First-principles data

gaseous Sc(SMe)3, name: tris(methanethiolato)scandium
functional: ωB97M-V//ωB97X-D3(BJ)
S 3p weight in the hole orbital created by vertical ionization: 83 %
Sc 3d weight in the hole orbital created by vertical ionization: 8 %
H 1s weight in the hole orbital created by vertical ionization: 5 %
r$_{rms}$ (ionized orbital, vertical ionization): 1.6 angstrom